When an O atom (of a hydroxyl; neighbours Ga at 1.81 Å (which has 4 O), Ga at 1.90 Å (4 O); H at 1.016 Å; 1.02 Å from the defect) at interstitial H (charge -1; as a hydroxyl; nearest metals Ga at 2.4 Å, Ga at 2.6 Å, Ga at 2.6 Å, In at 2.7 Å and In at 3.4 Å) in amorphous In-Ga oxide (In:Ga = 1:1) is calculated with HSE06 on r2SCAN geometries (remark: such values missed their lab check; a learned potential made the glass; metals trap two of the electrons, and in HSE06 such forms are almost never as stable as charge +1), the ¹⁷O QCC (C_Q) is 7.01 MHz and the quadrupole asymmetry parameter η is 0.36.
When Mg interstitial in a-Si4O5N2 (for q = 0, averaged over cells with only the lowest-energy site of each counted) is calculated with r2SCAN+rVV10 on r2SCAN geometries (remark: not checked against measurements; a learned potential made the glass), the formation energy in the Mg-rich limit (bulk Mg reference) is -0.77 eV and the incorporation energy relative to an isolated Mg atom is -2.58 eV.